r2SCAN predicts that Mg2Sc4Y (Cmmm) has a real part ε_1 of the complex permittivity for 633 nm light of -5.3 and an ε_2 at 633 nm of 13.
GW (G0W0 from r2SCAN) predicts that BaMoP2O8 (P-1) has a computed band gap of 2.3 eV.
r2SCAN+rVV10 shifted to the HSE06 gap gives Ba4AsH5 (C2/m) a computed absorption onset energy minus bandgap of 0.43 eV, a direct optical absorption onset E_onset at 10 μm⁻¹ of 2.55 eV, a coefficient of direct absorption for 589 nm light of 0.00 per μm and a η_max of an ideal 0.5 μm thick solar cell (direct transitions only) of 13.8 %.
r2SCAN predicts that SnAuLa (P6_3mc) has a reflection dip wavelength λ_dip of 510 nm and a reflectance at the local minimum of the reflection spectrum of 47 %.
r2SCAN+rVV10 gives MgRb3Cl5 (I4/mcm) an effective mass of electrons of 0.42 mₑ.
r2SCAN shifted to the HSE06 gap predicts that W3TiCs2O12 (R-3m) has a refractive index perpendicular to the c axis at 589 nm of 2.30 and a refractive index n in the crystallographic c direction at λ = 589 nm of 2.41.
r2SCAN gives NiMn3Sc2 (P6_3/mmc) an imaginary part of the interband dielectric function at 3 eV of 13 and an imaginary part of the interband dielectric function at 5 eV of 7.3.
r2SCAN predicts that Ni2MgSi2 (I4/mmm) has a Bader volume averaged over Mg sites of 6.0 Å^3, a Bader volume averaged over Ni sites of 14.7 Å^3 and a Bader volume averaged over Si sites of 16.9 Å^3.